VTiC2 in R-3m by DFT-PBEsol → ρ0λ within the basal plane 10.76 10⁻¹⁶ Ω m², ρ × λ parallel to the c axis 9.789 10⁻¹⁶ Ω m²